Simulation summary

1. diamond cubic silicon, vacancy-B pair (VSi–BSi), charge 0, spin 1/2, about Cs symmetry, nucleus: Si with 4 Si at 2.36 Å, 5.9 Å from the atom with the most spin, mean of 2 alike: PBEsol on HSE06 geometries integrated spin magnetization in the atom's Voronoi volume 0.017 electrons